First-principles data

| formula | space group | system | method | result |
|---|---|---|---|---|
| In2B3N4As | Imm2 | under biaxial strain of +4.5% in the (001) plane | r2SCAN+D3(BJ) | calculated energy band gap 0.00 eV |
| Sc6CoNi | Pmmm | uniaxial [010] strain of +1.2% | DFT-PBEsol | V/N 19.5 Å3/atom |